Computed values

ZnAlON [R3m] was studied in HSE06 with spin-orbit coupling where it matters, at 300 K, where its conduction-band DOS effective mass from HSE06 equals 0.29 m_0.